DFT results

mBEEF gives a rhodium-on-platinum substitution (site 3 of 3) in a sheet of Pt3VS2Se6 (16.7% Rh-doped) an electron affinity of 5.5 eV. DFT (LDA) predicts that a neutral missing oxygen atom in a sheet of scandium oxide bromide (ScOBr) (24-atom simulation cell) has an electron affinity of 4.5 eV. DFT (LDA) predicts that a germanium-on-arsenic substitution in a sheet of AsP (12.5% Ge-doped) has an electron affinity of 5.0 eV. DFT-HSE06 gives the (11-20) surface of Mg2PbS3 [P-3m1] (3.8 Å film) an electron affinity of 2.7 eV. DFT (LDA) gives the (100) surface of Cd2Zn3S2Se3 [Imm2] (8.0 Å film) an electron affinity of 4.3 eV. DFT-r2SCAN predicts that the (11-20) surface of Sc4C2SSe [P-6m2] (6.9 Å film) has an electron affinity of 3.1 eV. DFT-PBEsol gives a (100) film of CsHSe (about 10 Å thick (on the ordered crystal's own axes), with Rb for the outermost Cs) an electron affinity of 1.7 eV. rev-vdW-DF2 gives a nanosheet of Sn3Se2S4 [P-1] (1L) an electron affinity of 5.4 eV. DFT-r2SCAN predicts that a (11-20)-oriented surface of ZnCaSbH [R3m] (film 4.3 angstroms in thickness) has an electron affinity of 2.7 eV. DFT-PBEsol predicts that a (11-20)-oriented surface of tristrontium dibismuthide (Sr3Bi2) [P-3m1] (film 11.2 angstroms in thickness) has an electron affinity of 3.1 eV. DFT-r2SCAN predicts that the (010) surface of Ba2HfOS3 [Immm] (7.5 Å film) has an electron affinity of 2.5 eV. DFT-HSE06 gives a (010)-oriented surface of SnPb4Se2Te3 [C2/m] (film 8.9 angstroms in thickness) an electron affinity of 3.6 eV. HISS predicts that a (001)-oriented surface of FeTlBr4 [Pnna] (film 5.1 angstroms in thickness) (remark: not the ground state) has an electron affinity of 4.5 eV. HSE12 predicts that a nanosheet of Ti2Hf3S5Se5 [Cm] (2L) has an electron affinity of 5.2 eV. rMS-RPBEl gives the (100) surface of Al2SSe2 [Imm2] (11.4 Å film) an electron affinity of 3.5 eV. DFT-r2SCAN predicts that a (100)-oriented surface of Al2GaPSb2 [Imm2] (film 10.5 angstroms in thickness) has an electron affinity of 4.2 eV. DFT-r2SCAN predicts that a (100)-oriented surface of Hg5S2Te3 [I-4m2] (film 6.7 angstroms in thickness) (remark: doubtful: the cell's symmetry or starting geometry may have kept it from a lower structure) has an electron affinity of 4.6 eV. HISS+SOC predicts that a (100)-oriented surface of Ga4InSb5 [I-4] (film 9.8 angstroms in thickness) has an electron affinity of 3.9 eV. HSEsol predicts that a (010)-oriented surface of IrCs4O4 [C2/m] (film 13.3 angstroms in thickness) has an electron affinity of 2.0 eV. DFT-r2SCAN predicts that a phosphorus-on-antimony substitution (6-fold site) in a sheet of Bi2Sb2S3Se3 (1 in every 12 substituted) (remark: doubtful) has an electron affinity of 4.4 eV. DFT (LDA) gives a (010)-oriented surface of YO2 [C2/m] (film 7.4 angstroms in thickness) an electron affinity of 1.7 eV. DFT-HSE06 predicts that a (110)-oriented surface of monoclinic wolframite scandium orthoniobate (film 7.3 angstroms in thickness) has an electron affinity of 3.1 eV. DFT-r2SCAN predicts that the (100) surface of CdHg2Zn2Se5 [Imm2] (6.2 Å film) has an electron affinity of 4.3 eV. DFT (LDA) predicts that the (010) surface of MgPb3S3Se [Cm] (8.2 Å film) has an electron affinity of 3.5 eV.